DFT results

| Crystal | Symmetry | Functional | Computed direct–fundamental bandgap difference (TASK) [eV] |
|---|---|---|---|
| KCdGeAs2 | P-1, triclinic | TASK | 0.13 |